Q: What does r2SCAN+rVV10 with HSE06 band edges give for Bi on Sb's site in zinc-blende InSb in F-43m (remark: this method missed its lab check)?
A: The only thermodynamically stable charge state is 0.00 e.